Simulation summary

orthorhombic As2BaZn2 was studied in DFT (PBE), where its crystallographic density Dx equals 5.85 g/cm^3, its decomposition energy ΔEd (compound minus competing phases) equals -96 meV per atom and its cohesion energy equals 2.70 eV per atom. Within DFT (r2SCAN), ClCuO4Re [Pmmn, #59] is found to have a volume per atom of 16.3 Å3/atom. CuRb2Se4V [Fddd, #70] was studied in DFT (PBE), where its volume per atom equals 31.0 Å3/atom. vanadyl trifluoride (VOF3) [P21/c, #14] was studied in r2SCAN+rVV10, where its total magnetic moment per atom equals 0.00 μB per atom. LaNi6Si2 [Cmcm, #63] was studied in DFT (r2SCAN), where its volume per atom equals 14.0 Å3/atom. Within r2SCAN+U, CuNi4O8 [Cm, #8] is found to have a calculated electronic band gap of 0.53 eV. Within r2SCAN+rVV10, AuCuIn2Te4 [P-421m, #113] is found to have a total magnetic moment per atom of 0.00 μB per atom. Within DFT (r2SCAN), GeHfPt2 [P63/mmc, #194] is found to have a crystallographic density Dx of 15.56 g/cm^3, a cohesion energy of 6.29 eV per atom and a Fermi-level density of states of 0.68 per eV per atom.